Calculated properties

LDA (VWN) gives the (0001) surface of Au3Mg2 (P-3m1) (11.2 Å film) (remark: doubtful) an electronic density of states near the Fermi level (within about 0.2 eV) of 0.376 states/eV per atom.